{"formula": "ilmenite-type MgGeO₃", "case": "Ru substitutional on Ge, 25% Ru-doped", "xc": "r2SCAN", "net spin moment of the cell [μB]": 2, "largest spin moment on one atom [μB]": 1.562}
{"formula": "InSn₂Br₅", "sg": "Fmmm", "case": "Pb substitutional on In, site fraction 1/4", "xc": "WC", "remark": "doubtful: the moment doesn't fit the electron count, so bands are partly filled on this k-mesh", "net spin moment of the cell [μB]": 0.521, "largest spin moment on one atom [μB]": 0.107}
{"formula": "Cs₂SeF₂Cl₄", "sg": "I4/mmm", "case": "S substitutional on Cl, site fraction 1/16", "xc": "vdW-DF-cx", "net spin moment of the cell [μB]": 1, "largest spin moment on one atom [μB]": 0.713}
{"formula": "BaSrSnO₄", "sg": "Cmcm", "case": "Na substitutional on Sr, site fraction 1/6", "xc": "r2SCAN", "net spin moment of the cell [μB]": 1, "largest spin moment on one atom [μB]": 0.086}
{"formula": "β-Y2Si2O7", "sg": "C2/m", "case": "Br substituting for O (site 1 of 3), 1 in 21", "xc": "PBEsol", "net spin moment of the cell [μB]": 1, "largest spin moment on one atom [μB]": 0.064}
{"formula": "ordered In₀.₇₅Ga₀.₂₅Se", "sg": "Pmm2", "case": "Hg substitutional on Ga, site fraction 1/4", "xc": "HSE06+D3(BJ)", "remark": "doubtful", "net spin moment of the cell [μB]": 0.500, "largest spin moment on one atom [μB]": 0.048}
{"formula": "Sr2GaTaO6", "sg": "Fm-3m", "case": "P substituting for O, 1 in 18", "xc": "HSE06", "remark": "doubtful", "net spin moment of the cell [μB]": 1, "largest spin moment on one atom [μB]": 0.451}
{"formula": "RbDyO₂", "sg": "R3̄m", "case": "Ca substitutional on Dy, site fraction 1/7", "xc": "HSE06", "net spin moment of the cell [μB]": 31, "largest spin moment on one atom [μB]": 4.995}
{"formula": "ordered InP₀.₈₇₅Sb₀.₁₂₅", "sg": "R3m", "case": "neutral In vacancy (site 1 of 8), 48 atoms per supercell", "xc": "r2SCAN+D3(BJ)-ATM", "remark": "doubtful: the moment doesn't fit the electron count, so bands are partly filled on this k-mesh", "net spin moment of the cell [μB]": 2.111, "largest spin moment on one atom [μB]": 0.437}
{"formula": "spinel Ni₂GeO₄", "case": "Be substitutional on Ni, site fraction 1/8", "xc": "r2SCAN", "net spin moment of the cell [μB]": 14, "largest spin moment on one atom [μB]": 1.672}
{"formula": "NbVO₅", "sg": "C2/m", "case": "Ti substitutional on Nb, site fraction 1/6", "xc": "PBEsol", "net spin moment of the cell [μB]": 1, "largest spin moment on one atom [μB]": 0.691}
{"formula": "scheelite ScVO₄", "case": "Pt substitutional on vanadium, site fraction 1/4", "xc": "PBEsol+SOC", "remark": "doubtful", "net spin moment of the cell [μB]": 0.462, "largest spin moment on one atom [μB]": 0.161, "largest orbital moment on one atom, in size [μB]": 0.096}
{"formula": "GeS2", "sg": "P42/nmc", "case": "Co substituting for Ge, 1 in 8", "xc": "EV93", "remark": "doubtful: the moment doesn't fit the electron count, so bands are partly filled on this k-mesh", "net spin moment of the cell [μB]": 3.222, "largest spin moment on one atom [μB]": 2.011}
{"formula": "BaFe2P2O8", "sg": "R-3", "case": "Sn substituting for P, 25% Sn", "xc": "PBEsol", "net spin moment of the cell [μB]": 17, "largest spin moment on one atom [μB]": 3.628}
{"formula": "RbCaCl₃", "sg": "R3c", "case": "neutral Rb vacancy, 30 atoms per supercell", "xc": "PBEsol+D3", "net spin moment of the cell [μB]": 0.935, "largest spin moment on one atom [μB]": 0.149}
{"formula": "Ag₃VS₃Se", "sg": "R3m", "case": "Pb substitutional on Ag, site fraction 1/12", "xc": "r2SCAN", "net spin moment of the cell [μB]": 1, "largest spin moment on one atom [μB]": 0.955}
{"formula": "AgAlS2", "sg": "P3m1", "case": "Sn substituting for S (4-fold site), 1 in 18", "xc": "optPBE-vdW", "remark": "doubtful", "net spin moment of the cell [μB]": 0.221, "largest spin moment on one atom [μB]": 0.061}
{"formula": "NiBi₂PtO₆", "sg": "R3", "case": "neutral O vacancy (3-fold site), 30 atoms per supercell", "xc": "BEEF-vdW", "net spin moment of the cell [μB]": 5.998, "largest spin moment on one atom [μB]": 1.484}
{"formula": "K₂InBiCl₆", "sg": "R3", "case": "neutral native K interstitial, 30 atoms per supercell", "xc": "r2SCAN", "net spin moment of the cell [μB]": 1, "largest spin moment on one atom [μB]": 0.420}
{"formula": "Cs4AuHCl2", "sg": "P2/m", "case": "S substituting for Cl (site 1 of 2), 1 in 8", "xc": "PBEsol", "net spin moment of the cell [μB]": 1, "largest spin moment on one atom [μB]": 0.445}
{"formula": "Na₂HOBr", "sg": "P2₁/m", "case": "neutral Br vacancy, 30 atoms per supercell", "xc": "GAM", "net spin moment of the cell [μB]": 0.983, "largest spin moment on one atom [μB]": 0.012}
{"formula": "Rb₂ThSnS₄", "sg": "P2/m", "case": "Sr substitutional on Rb (site 2 of 2), site fraction 1/8", "xc": "r2SCAN", "remark": "doubtful", "net spin moment of the cell [μB]": 0.333, "largest spin moment on one atom [μB]": 0.045}
{"formula": "TlSe-type In₀.₅Ga₀.₅Te", "sg": "I4/mcm", "case": "vanadium substitutional on Ga, site fraction 1/8", "xc": "PBEsol", "net spin moment of the cell [μB]": 2, "largest spin moment on one atom [μB]": 1.891}
{"formula": "ordered MoS₀.₅SeTe₀.₅", "sg": "P6̄m2", "case": "neutral S vacancy, 36 atoms per supercell", "xc": "rVV10", "remark": "doubtful", "net spin moment of the cell [μB]": 0.241, "largest spin moment on one atom [μB]": 0.057}